Simulation summary

Q: What does r²SCAN give for a (101)-oriented surface of B2Fe3 (P4/mbm) (thickness t = 3.8 Å)?
A: The density of states N(E) averaged over approximately E_F ± 0.2 eV is 0.381 states/eV per atom, the spin polarisation near the Fermi level is -18.31 % and the highest spin magnetic moment among all atomic sites is 2.881 μ_B.